DFT results

Formula; System; Method; Remark; Result
substrate-free (0001) slab of 4 cation planes cut from hexagonal La2O3 (space group P-3m1); hkl for a 3.9 × 3.9 × 6.1 Å cell, 2×2 in-plane cell, +1 H2O per face per 53 Å²; HSE06 on r2SCAN+rVV10 geometries; "not checked against measurements; it may have no barrier to the lower form; sensitive to the arrangement of H; only metastable"; "abs(E_vac(top face) − E_vac(bottom face)) 0.00 eV; ionization potential change ΔI compared with the bare slab (bulk valence band top to vacuum level, both faces averaged) -0.60 eV"
unsupported 6-cation-layer ZrO2 (001) slab cleaved from the tetragonal P42/nmc phase; indexed with a = 3.6 Å, b = 3.6 Å, c = 5.2 Å, coverage of 1 NH3 per 26 Å² on each surface; r2SCAN+rVV10; "not checked against measurements; the film left that phase as it relaxed, and what it became depends on the search; sensitive to the arrangement of H"; abs(E_vac(top face) − E_vac(bottom face)) 0.00 eV